- Fe4YGe2, film, in (100) orientation,, about 7 Å thick: HSE06 hybrid DFT (remark: doubtful) work function φ 4.7 eV
- RhZrMg in Pnma, #62, (010) facet, 9.4 Å film: DFT (PBEsol) work function φ 3.9 eV
- Pb2AlTi5 in I4/mcm, #140, (101) facet, 11.6 Å film: r2SCAN meta-GGA work function φ 3.8 eV
- Nb2Hf3C3N2 in I4/mmm, #139, (001) facet, 11.3 Å film: DFT-LDA work function φ 3.8 eV
- IrPdZnSn in I-4m2, (100) surface, 12.4 Å film: r²SCAN+SOC work function φ 4.6 eV
- Al2CuNi in P4/mmm, #123, (110) facet, 8.2 Å film: SCAN+rVV10 work function φ 4.8 eV
- Pd2RhV2 in I4/mmm, #139, (110) facet, 5.7 Å film: r2SCAN meta-GGA work function φ 4.7 eV
- AlB2 in P6/mmm, #191, (10-11) facet, 14.2 Å film: HSE06 hybrid DFT (remark: doubtful) work function φ 4.4 eV
- SnTaSe4 in C2/m, #12, ultrathin sheet, 3 layers: vdW-DF-C09 (remark: doubtful) work function φ 5.4 eV
- Sc2MnFeCGe2 in Cm, (010) surface, 3.7 Å film: HSE06 hybrid DFT (remark: doubtful) work function φ 4.1 eV
- Sc8Te in P-62m, #189, (10-10) facet, 14.5 Å film: HSE03 (remark: doubtful: the differences between the cells may be largely numerical noise or rounding) work function φ 3.4 eV
- Hf3CSb in Cmcm, #63, (100) facet, 5.2 Å film: HSE06 hybrid DFT work function φ 3.6 eV